crystal  space group  case  theory  remark  result
an O vacancy with added S near the interface of amorphous SiO2 on amorphous InGaZnO4 (model 2)  -  1.2 Å into the amorphous InGaZnO4 from interface 1  HSE06 hybrid DFT  one site in one model; shallow levels aren't counted; includes a wider rearrangement of the stack; its depth differs with its charge  lowest-formation-energy charge state with the Fermi level at the valence band edge of amorphous InGaZnO₄ 2 e; defect charge state with the Fermi level at the conduction band edge of amorphous InGaZnO₄ 0.00 e
ThCr2Si2-type ScCo₂Si₂  -  r2SCAN structure  r2SCAN meta-GGA  -  specific Sharvin conductance, (001) plane 0.629 ×10¹⁵ S/m²; specific Sharvin conductance, (100) plane 0.458 ×10¹⁵ S/m²; specific Sharvin conductance, (110) plane 0.443 ×10¹⁵ S/m²; specific Sharvin conductance, (101) plane 0.484 ×10¹⁵ S/m²; specific Sharvin conductance, (111) plane 0.468 ×10¹⁵ S/m²
cleavage of chlorine from surface-bound SiCl₃, with SiCl₂ and Cl both staying adsorbed, on C54-TiSi₂(111) terminated by silicon  -  -  optB88-vdW//rev-vdW-DF2  the same calculation in rev-vdW-DF2 missed its lab check  transition-state energy relative to the adsorbed reactant 0.20 eV
Si₀.₅Ge₀.₅(100)-(2×1) with one H per dimer atom  -  etch step (*Ge)2(*SiH)GeF + HF(g) + H2O(g) → (*Ge)(*SiH)GeF2 + *GeH + H2O(g) (HF breaking the Ge-Ge back bond, with H2O as the proton's relay), 1.22 nm² cell  transition-state theory on rev-vdW-DF2//r2SCAN+rVV10  r2SCAN+rVV10 missed its lab check on barriers; one random arrangement of the alloy  log10 of the first-order rate constant in s⁻¹ for reaction of the adsorbed reactant at 25 °C -11.8; log10 of the first-order rate constant in s⁻¹ for reaction of the adsorbed reactant at 250 °C -1.8; log10 of the first-order rate constant in s⁻¹ for reaction of the adsorbed reactant at 600 °C 3.6
isolated neutral V–Te diatomic system  -  lowest electronic state found, head-on collision, by centre-of-mass energy  scalar-relativistic r2SCAN  not checked against measurements  distance of closest approach r0 at E = 300 eV 0.863 Å; distance of closest approach r0 at E = 1000 eV 0.613 Å; distance of closest approach r0 at E = 3000 eV 0.4305 Å
the reaction Al(CH3)ClI* → AlClI* + CH3* on Al/Sc-terminated Al3Sc(111)  -  -  harmonic transition-state theory on r2SCAN+rVV10//rev-vdW-DF2  the same calculation in rev-vdW-DF2 missed its lab check on barriers  log10 of the rate constant of the forward reaction in s⁻¹ at 200 °C 2.1; log10 of the rate constant of the forward reaction in s⁻¹ at 300 °C 3.8; log10 of the rate constant of the forward reaction in s⁻¹ at 400 °C 5.1; lg(k_rev/s⁻¹) at 300 °C, site-normalised, unit coverages 7.8; log10 of the probability of reaction per surface impingement from the gas at 300 °C 0.0
clean TiN (100) facet  -  bis(tert-butylimido)bis(dimethylamido)molybdenum adsorbed on a full inhibitor layer of 3-hexyne (bound by hexyne → C6H9* + ½ H2; 2.8 per nm²), 1.78 nm² cell  r2SCAN+rVV10  not checked against measurements; its electronic state is in doubt  energy of molecular adsorption, with negative values meaning bound -0.78 eV
adsorbed SiH₂F₂ on Ni/Si-terminated NiSi(111)  -  -  optB88-vdW//rev-vdW-DF2  the same calculation in rev-vdW-DF2 missed its lab check  Ead (negative = bound) -0.32 eV; formation energy referenced to gas-phase HF, SiH₄ and H₂ -2.91 eV
amorphous InGaZnO₄ quenched at 270 K/ps  -  Zn atom (with a share of the trapped electrons; neighbours O at 2.02, 2.05 and 2.08 Å; nearest metal Ga at 2.53 Å; 1.82 Å from the defect) at an O vacancy (charge 0; the missing O was bonded to 1 In, 1 Ga and 2 Zn; nearest metals Ga at 1.5 Å, Zn at 1.8 Å, In at 2.3 Å, Zn at 2.6 Å and Ga at 3.4 Å)  r2SCAN meta-GGA  a learned potential made the glass; the structure isn't a minimum in HSE06; includes a lasting rearrangement of the glass  ns(defect) − ns(no defect) within the same atom's sphere 0.06
Nb  Im3̄m, cubic  Cl substituting for Nb in an off-center position  r2SCAN meta-GGA  not checked against measurements  formation energy relative to the most stable Cl site 0.36 eV
bare W(110)  -  reaction Hf(NMe2)4 → Hf(NMe2)3* + NMe2* (Hf(NMe2)4 = tetrakis(dimethylamido)hafnium) at a full inhibitor layer of p-toluidine (bound by toluidine → C7H8N* + ½ H2; 2.0 per nm²), 1.48 nm² cell  r2SCAN+rVV10  not checked against measurements; other bonds change too; the inhibitors move aside, over an unknown barrier  reaction energy with the products still adsorbed, referenced to the separated reactants -0.41 eV
isolated neutral N–Ni diatomic system  -  lowest electronic state found, relative to the separate atoms  scalar-relativistic r2SCAN  not checked against measurements  E_int at R = 0.4 Å 787.4 eV; E_int at R = 0.45 Å 556.4 eV; E_int at R = 0.5 Å 390.1 eV; E_int at R = 0.6 Å 197.5 eV; E_int at R = 0.7 Å 105.3 eV; E_int at R = 0.8 Å 58.49 eV
removal of one bromine atom from an isolated SiBr₂I₂ molecule to leave SiBrI₂  -  -  r2SCAN-D4//ωB97X-D3(BJ)  not checked against measurements  ΔE_diss(0 K) 3.52 eV
P substituting for Si at the coincidence interface of Si-terminated CoSi2(111) with β-Si3N4(0001)  -  one solute atom per 0.49 nm², matched at 4:1 surface cells, rotated by 0°, Si3N4 strained by -1.2% and -1.2%  RPBE  not checked against measurements; an idealized interface, with no sites tried inside the Si3N4  lowest segregation energy, referenced to a substitutional site in bulk CoSi₂ (negative values favour segregation) 0.02 eV
first transition state in the aqueous cleavage of the Si-Si bond of SiH2-SiH2 in the ring SiH2(SiH2)3 (a cluster model of amorphous silicon) by HF2⁻  -  3 further explicit waters, etchant at 1 mol/L, associative path; at this point: Si-F forms  ωB97M-V/SMD//B3LYP-D4  -  Si(central)–Si(leaving) Wiberg index 0.97; IAO net charge q(Si) of the central atom 0.39 e; net atomic charge of the leaving Si from IAO population analysis 0.18 e; Si-F Wiberg bond order (forming bond) 0.16
Ta  Im-3m  free-standing 0.67 nm thick (111) film, 7 atomic layers, 300 K, current along [1-21]  r2SCAN meta-GGA  not checked against measurements; magnetic here, unlike the bulk, perhaps spuriously; functionals differ widely on its moments  ballistic conductance per unit width 3.89 G₀/nm; ballistic Landauer conductance per cross-sectional area G/A 0.451 ×10¹⁵ S/m²; ballistic conductance per area normalized to the bulk value 0.263; electrical conductivity normalized to the bulk value for the same constant relaxation time 0.160; majority-spin ballistic conductance fraction G_maj/(G_maj + G_min) 50 %
amorphous In-Ga-Zn oxide (In:Ga:Zn = 1:1:4)  -  O atom (bonded to 4 Zn; 3.58 Å from the defect) at interstitial H (charge -1; as a hydroxyl; nearest metals Zn at 2.5 Å, In at 2.5 Å, Zn at 2.6 Å, Zn at 2.6 Å and In at 2.7 Å)  r2SCAN meta-GGA  such values missed their lab check; a learned potential made the glass; it may ionize in a larger cell; metals trap two of the electrons, and in HSE06 such forms are almost never as stable as charge +1; includes a lasting rearrangement of the glass  ¹⁷O QCC (C_Q) 2.51 MHz; quadrupolar asymmetry parameter ηQ 0.87
gas-phase dissociative electron attachment e⁻ + FeCpH → FeCp⁻ + H  -  -  r2SCAN-D4//ωB97X-D3(BJ)  not checked against measurements  thermodynamic threshold (T = 0 K) 2.27 eV
Σ35 (513)[11-2] symmetric tilt grain boundary in fcc Cu  -  -  r2SCAN meta-GGA  this method missed its lab check  GB energy 0.798 J/m2; interfacial excess volume per unit area 0.25 Å
HfF₄(100)  -  reaction HfBr2* + F* + SiBr4(g) → HfBr3* + SiFBr3(g) at a top Hf atom (originally bonded to 6 F), 1.52 nm² cell  rev-vdW-DF2//r2SCAN+rVV10  not checked against measurements; a state may be metastable  energy change on ligand uptake 0.19 eV
the gas-phase reaction LaCp2Br → LaCp2 + Br  -  -  PBE0-D3(BJ)  -  length of the La-Br bond to the dissociating ligand before dissociation 2.802 Å; Wiberg-Mayer bond order to the leaving group (total) 0.91; relaxed bond force constant k_relaxed for the bond that dissociates 116 N/m; net charge on the dissociating ligand in the undissociated reactant from Bader analysis -0.74 e; vertical electronic dissociation energy (unrelaxed fragments) 477 kJ mol⁻¹
aqueous cleavage of the Si-N bond of Si(NHSiH3)3-NH2 (a cluster model of silicon nitride) by water (helped by NH4⁺)  -  3 further explicit waters, etchant at 1 mol/L, associative path  PBE0-D3(BJ)/SMD//B3LYP-D4  this method missed its lab check  ΔGRC relative to isolated reactants (T = 25 °C) 13.3 kJ mol⁻¹; Gibbs free energy of the intermediate (adduct) relative to the separated reactants at 25 °C 5.6 kJ mol⁻¹; free energy of the second transition state (Si–N bond breaking) relative to the isolated reactants at 25 °C 10.2 kJ mol⁻¹; G(product complex) − G(separated reactants) at 25 °C -38.2 kJ mol⁻¹
H_O (one H on an O site) in amorphous In-Ga-Zn oxide with In:Ga:Zn = 1:4:1  -  mean over 5 sites with 3 Ga around the site  HSE06 hybrid DFT  a learned potential made the glass; not checked against measurements  ΔE‡ of the lowest-barrier hop from H on metal to hydroxyl, defect charge +1 1.36 eV
hydrolytic cleavage of the silicon–oxygen bond of the low-k organosilicate model compound Si(CH₃)₂F-OSiH₃ by H₃O⁺ in aqueous acid  -  3 further explicit waters, etchant at 1 mol/L, associative path  PBE0-D3(BJ)/SMD//B3LYP-D4  this method missed its lab check; a structure keeps a stray imaginary mode; probably too high, as the hydronium must stay beside the bond  Gibbs free energy of the intermediate (adduct) relative to the separated reactants at 25 °C 84.8 kJ mol⁻¹; free energy of the second transition state (Si–O bond breaking) relative to the isolated reactants at 25 °C 85.2 kJ mol⁻¹
diamond C(111):H surface (one H per top-layer C)  -  gain peak (mostly the C-H stretch of CH bonded to three C) in the infrared difference spectrum (after less before, reacting groups only, field normal to the surface, 20 cm-1 line width) of the step C-H* + MoO2Cl2 → C-MoO2Cl* + HCl, 0.9 nm² cell  r2SCAN+rVV10  not checked against measurements; the product may have lower forms  IR intensity increase ΔI per cell, as one line of the same peak height 4.5 km/mol
methylated a-SiO₂ slab modeling SiOCH, bearing 2.8 Si-CH₃ groups and 1.4 OH groups per nm²  -  reaction O-H* + Ru(EtCp)2 → O-Ru(EtCp)* + EtCpH (Ru(EtCp)2 = bis(ethylcyclopentadienyl)ruthenium), 1.45 nm² cell  HSE06-D3(BJ)//r2SCAN+rVV10  r2SCAN+rVV10 missed its lab check on barriers; a higher saddle may lie on the way; one patch of a glass that a learned potential made; the slab may have a lower form  activation energy Ea referenced to the adsorbed state 2.21 eV; ETS − E(separated reactants) 1.24 eV
amorphous HfO₂ with 6.7 OH/nm²  -  methoxo(methyl)bis(methylcyclopentadienyl)hafnium adsorbed on a full inhibitor layer of acetylacetone (enol) (bound by Hacac + OH* → C5H7O2* + H2O; 3.3 per nm²), less one molecule per cell,, 1.19 nm² cell  transition-state theory on r2SCAN+rVV10  not checked against measurements; one patch of a glass that a learned potential made; with estimated vibrations  activation energy for molecular desorption from the Arrhenius equation at 250 °C 0.75 eV; log10 of the prefactor of molecular desorption in s⁻¹ at 250 °C 18.8; 150 °C rate constant for desorption as the intact molecule, as log10(k/s⁻¹) 9.8; 250 °C rate constant for desorption as the intact molecule, as log10(k/s⁻¹) 11.5; 350 °C rate constant for desorption as the intact molecule, as log10(k/s⁻¹) 12.7
gas-phase dissociative electron attachment e⁻ + InH(NMe2)2 → InH(NMe2) + NMe2⁻  -  -  B2GP-PLYP-D3(BJ)//ωB97X-D3(BJ)  not checked against measurements  thermodynamic threshold (T = 0 K) 2.05 eV
CH₃OH* → CH₃O* + H* on Ir(111)  -  -  harmonic transition-state theory on r2SCAN+rVV10//rev-vdW-DF2  the same calculation in rev-vdW-DF2 missed its lab check on barriers  log10 of the rate constant of the forward reaction in s⁻¹ at 200 °C 6.2; log10 of the rate constant of the forward reaction in s⁻¹ at 300 °C 7.3; log10 of the rate constant of the forward reaction in s⁻¹ at 400 °C 8.0; lg(k_rev/s⁻¹) at 300 °C, site-normalised, unit coverages 7.3; log10 of the probability of reaction per surface impingement from the gas at 300 °C -1.7
amorphous Al₂O₃ with 7.2 OH/nm²  -  reaction O-H* + SiMe2(NMe2)2 → O-SiMe2(NMe2)* + HNMe2 (SiMe2(NMe2)2 = bis(dimethylamino)dimethylsilane), 1.11 nm² cell  optB88-vdW//r2SCAN+rVV10  not checked against measurements; one patch of a glass that a learned potential made; the slab has a lower form  reaction energy to the fully separated products, referenced to the separated reactants -1.09 eV
a-InGaZnO (In:Ga:Zn = 4:1:1)  -  In atom (neighbours O at 2.05, 2.09, 2.14 and 2.20 Å; H at 1.85 Å; nearest metal In at 3.08 Å; 1.85 Å from the defect) at interstitial H (charge -1; as H on metal; nearest metals In at 1.9 Å, In at 2.1 Å, In at 2.9 Å, In at 3.0 Å and Zn at 3.4 Å)  r2SCAN meta-GGA  such values missed their lab check, which had only other elements; a learned potential made the glass; usually not the lowest form at this charge  C_Q(¹¹⁵In) 246 MHz; quadrupolar asymmetry parameter ηQ 0.38
NaCl-type GaN with 25% Mg and 25% Ti substitution on the cation sublattice  -  stress-free, one quasi-random Ga24Mg12Ti12N48 cell  r2SCAN meta-GGA  not checked against measurements  a-axis lattice constant 4.256 Å